Computed values

gaseous Si(GeH3)Cl3⁻, doublet, anion of: trichloro(germyl)silane; ωB97X-D3(BJ); distance between the silicon and germanium atoms 2.370 angstrom; distance from the Si centre to the nearest ligand Cl atom 2.117 angstrom; longest Si–Cl distance from the central atom to a ligand 2.273 angstrom; smallest angle subtended at silicon by two bonded chlorine atoms 97 deg; largest ∠Cl–Si–Cl 160 deg; min ∠Cl-Si-Ge 95 deg
ZrO2:Ca (Pca2₁, 3.12% cation-site substitution, 1.56% of O sites vacant for charge balance), Zr31CaO63 SQS (one configuration), (111) film strained biaxially by +2%, collective polarization reversal, anions crossing the cation planes, Pbcm-mediated; DFT-PBEsol (remark: the same calculation in r2SCAN+rVV10 missed its lab check; real films switch at far lower fields); forward-switching intrinsic E_c, from the steepest gradient of the energy–polarization path 16.2 MV/cm; intrinsic coercive field from the maximum slope of the switching path, backward 15.1 MV/cm
the aqueous cleavage of the Si-C bond of Si(OH)3-CH2NH2 (a cluster model of a low-k film, as made or after a plasma) by acid hydrolysis with H3O⁺, 3 further explicit waters, etchant at 1 mol/L, associative path; r2SCAN-D4/SMD//B3LYP-D4 (remark: this method missed its lab check); Δ‡G at 25 °C (greatest increase from the reactants or any preceding local minimum) 151.7 kJ/mol; log10 of the Eyring rate constant per bond (s⁻¹) at 25 °C and 1 M etchant -13.8
solution-phase reaction Sn(OH)3(OGa(OH)2(H2O)) + H3PO4 = Sn(OH)3(OP(O)(OH)2) + Ga(OH)3(H2O) (as written, in water), un-ionized molecules at 1 M in pure water, without explicit solvation; r2SCAN-D4/SMD//B3LYP-D4 (remark: checked against only a few measurements); Gibbs free energy of reaction at 25 °C -2.2 kJ/mol
gas-phase reaction Hf(NEt2)4 + NH3 → Hf(NH2)(NEt2)3 + HNEt2; PBE0-D3(BJ) (remark: not checked against measurements; the barrier from the reactants' complex may be much higher); ΔH^‡ at 298 K for one step, referenced to isolated reactants 10.9 kJ/mol; activation entropy ΔS‡ at 298 K and 1 bar, elementary step, referenced to the isolated reactants -168 J/(mol K)
splitting of surface-bound Al(CH3CH(CH3)O) into Al and CH3CH(CH3)O adsorbates on an Al3Ti(110) slab terminated by a layer of aluminum; harmonic transition-state theory on rev-vdW-DF2 (remark: this method missed its lab check on barriers); base-10 logarithm of the forward reaction rate constant in s⁻¹ at 200 °C 6.8; base-10 logarithm of the forward reaction rate constant in s⁻¹ at 300 °C 7.7; base-10 logarithm of the forward reaction rate constant in s⁻¹ at 400 °C 8.3; lg(k_rev/s⁻¹) at 300 °C, site-normalised, unit coverages 7.6
InGaZnO4 in the amorphous phase, O atom (bonded to 2 In and 1 Ga; 2.86 Å from the defect) at interstitial H (charge +1; as a hydroxyl; nearest metals Zn at 2.5 Å, Ga at 2.5 Å, In at 2.6 Å, In at 3.4 Å and In at 3.4 Å); DFT-r2SCAN (remark: such values missed their lab check; a learned potential made the glass); oxygen-17 quadrupolar coupling C_Q 3.86 MHz; quadrupolar asymmetry 0.16
aqueous conversion of [Pb(H2PO4)(H2O)4]⁺ (roughly square pyramidal, singlet, ligand bound by 1 phosphoryl O, protonated at phosphoryl O ×2) to [Pb(H2PO4)(H2O)5]⁺ (pentagonal pyramidal, singlet, ligand bound by 1 phosphoryl O, protonated at phosphoryl O ×2), balanced by liquid water; ligand, in any protonation state: phosphate; r2SCAN-D4/SMD//B3LYP-D4 with no outer waters (remark: not checked against measurements); standard-state Gibbs free energy change (25 °C) 4.0 kJ/mol
amorphous mixed oxide of indium, gallium and zinc in the atomic proportions 1:3:2, O atom (bonded to 1 In, 1 Ga and 1 Zn; 2.95 Å from the defect) at interstitial H (charge -1; as a hydroxyl; nearest metals Zn at 2.6 Å, In at 2.6 Å, In at 2.7 Å, Ga at 3.0 Å and Ga at 3.1 Å); DFT-r2SCAN (remark: not checked against measurements; a learned potential made the glass; metals trap two of the electrons, and in HSE06 such forms are almost never as stable as charge +1; without the cell's charged background, about 0.2 eV higher per unit of positive charge; with the core hole its sign may differ); initial-state O 1s core-level binding energy shift relative to the O average in the defect-free film -0.76 eV; initial-state chemical shift of the O 1s XPS binding energy from the same atom's defect-free value 0.03 eV
short-circuited Mo(110)/Pca2_1-Hf0.5Zr0.5O2(001)/Mo(110) heterostructure, bcc Mo strained to fit an ordered-alloy film of 8 cation layers, sharp interfaces, single domain, P defined relative to cubic fluorite, additional F incorporated at the top-electrode interface (1/2 per outermost cation); RPBE on r2SCAN+rVV10 geometries (remark: not checked against measurements); interface-averaged electron Schottky barrier in the up-polarized state minus that in the down-polarized state 0.24 eV; up-polarity energy with respect to down polarity -0.06 J m-2
amorphous In-Ga-Zn oxide (In:Ga:Zn = 3:1:1), Ga atom (bonded to 4 O; 3.73 Å from the defect) at interstitial H (charge +1; as a hydroxyl; nearest metals In at 2.4 Å, In at 2.8 Å, Zn at 2.8 Å, In at 2.8 Å and In at 2.9 Å); HSE06 on r2SCAN geometries (remark: such values missed their lab check; a learned potential made the glass); gallium-71 quadrupolar coupling C_Q 20.6 MHz
Σ7 (321)[-111] symmetric tilt grain boundary in fcc Ir; RPBE (remark: the same calculation in r2SCAN missed its lab check); grain boundary formation energy 1.406 J m-2
splitting of surface-bound AlCl into adsorbed aluminum and chlorine atoms on Rh(111); harmonic transition-state theory on optB88-vdW//rev-vdW-DF2 (remark: the same calculation in rev-vdW-DF2 missed its lab check on barriers); base-10 logarithm of the forward reaction rate constant in s⁻¹ at 200 °C 2.0; base-10 logarithm of the forward reaction rate constant in s⁻¹ at 300 °C 3.8; base-10 logarithm of the forward reaction rate constant in s⁻¹ at 400 °C 5.1; lg(k_rev/s⁻¹) at 300 °C, site-normalised, unit coverages 9.8; log10 of the reactive sticking coefficient at 300 °C 0.0
zinc-blende Ge0.5Si0.5, ruthenium substitutional on germanium; G₀W₀@r2SCAN + r2SCAN relaxation energies (remark: less sure for a partly filled d or f shell; not converged with the cell's size; not checked against measurements); (0/-1) defect level above the top of the valence band 1.03 eV
a-GaZnO (Ga:Zn = 1:5), O atom (neighbours Zn at 1.96 Å (which has 4 O), Zn at 1.98 Å (4 O), Zn at 1.99 Å (3 O), Zn at 2.09 Å (4 O); 3.19 Å from the defect) at an O vacancy holding one H (charge 0; as H on metal; the missing O was bonded to 5 Zn; nearest metals Zn at 2.0 Å, Zn at 2.2 Å, Zn at 2.2 Å, Zn at 2.4 Å and Zn at 2.4 Å); HSE06 on r2SCAN geometries (remark: a learned potential made the glass; it may ionize in a larger cell; this form is never the stable one in HSE06); s-channel spin population in the atom's projector augmented-wave sphere 0.005 electrons; p-projected spin density integrated over the atomic PAW sphere 0.025 electrons
In2O3 in the amorphous phase, In atom (bonded to 5 O; 3.95 Å from the defect) at an O vacancy holding one H (charge +1; as H on metal; the missing O was bonded to 3 In; nearest metals In at 2.1 Å, In at 2.3 Å, In at 3.1 Å, In at 3.7 Å and In at 3.9 Å); HSE06 on r2SCAN geometries (remark: such values missed their lab check, which had only other elements; a learned potential made the glass; includes a lasting rearrangement of the glass); ¹¹⁵In C_Q 153 MHz